First-principles data

compound & method & shortest bond from adsorbate C to surface Rh [Å] & longest C-C bond length within the adsorbate [Å] \\
\hline
adsorbed CH$_{2}$CCCHCHCHC on Rh(211) & rev-vdW-DF2 & 1.98 & 1.45 \\